r²SCAN run on Cu1 Ga1 Zr1(100) [#62], slab thickness = 6.5 Å finished: electronic density of states near the Fermi level (within about 0.2 eV) = 0.915 states/eV per atom
r²SCAN run on Cs1 I3 V1 [#194], neutral vanadium interstitial, simulation box of 30 atoms (remark: not the ground state; doubtful: two programs disagree under PBEsol) finished: max. atomic spin moment ms = 2.805 μB
rMS-RPBEl run on MgTiIrPt [I-4m2], (100) surface, 10.3 Å film finished: electronic density of states near the Fermi level (within about 0.2 eV) = 0.722 states/eV per atom
HSE06 run on Al1 Ga2 N3 [#156], C_N defect (site 2 of 6), dopant: C, 16.7% finished: calculated electronic gap between occupied and empty levels = 0.000 eV
DD-r2SCANH run on Al4 As1 N1 P2 [#25] finished: calculated largest spacing between adjacent energy levels near the Fermi level = 1.743 eV, calculated electronic gap between occupied and empty levels = 1.743 eV
HSE06 run on B6 La1 Y2 [#166] finished: calculated Eg = 0.0 eV
PET-OMAD-S (machine-learned potential) run on NbRu3Ge2 [P4/mmm], neutral Ge-on-Nb antisite, 24-atom cell, from the pure elements finished: formation enthalpy = 0.0 eV
HSE06 run on Ag1 Au1 Ba1 Mg1(11-20) [#160], slab thickness = 4.7 Å (remark: doubtful) finished: electron work function = 3.1 eV
optB88-vdW run on β-osmium tetraphosphide(001), slab thickness = 4.7 Å (remark: doubtful: it includes the strain energy of another functional's geometry) finished: surface energy σ = 1.7 J m⁻²
HSE06 run on cubic zirconium mononitride, Li_Zr defect, dopant: Li, 12.5% finished: electronic density of states near the Fermi level (within about 0.4 eV) = 0.210 states/eV per atom
r2SCAN+rVV10 run on SnGeSb4Te8 [C2/m], sheet, 1 layer finished: IP = 4.8 eV
MACE-MPA-0 (machine-learned potential) run on Hf4 S1 Se6 Te1 [#156], neutral Va_Se defect (site 1 of 6), relative to the pure elements, supercell of 36 atoms (remark: doubtful: it includes the strain energy of another functional's geometry) finished: formation enthalpy = 2.8 eV
LDA run on Ge4 In1 Pd3 Sr2 [#21], Si_Ge defect (site 2 of 3), on 1 of 12 sublattice sites finished: electronic density of states near the Fermi level (within about 0.4 eV) = 0.427 states/eV per atom
PBEsol run on Ag1 S1 Sr1 Te2 Y1(010) [#63], slab thickness = 14.3 Å finished: electron affinity (EA) = 2.4 eV
r²SCAN run on Co1 Rh1 Ru1 [#156], Zn_Rh defect, on 1 of 9 sublattice sites (remark: doubtful) finished: cell spin magnetic moment = 21.02 μB
DD-RSH-CAM run on wurtzite CdSe [P63mc], Cr substituting for Cd, 1 in 18 (remark: doubtful) finished: calculated largest spacing between adjacent energy levels near the Fermi level = 1.786 eV, calculated electronic gap between occupied and empty levels = 1.786 eV; vs measured: undoped CdSe (hexagonal, P63mc): band gap 1.74 eV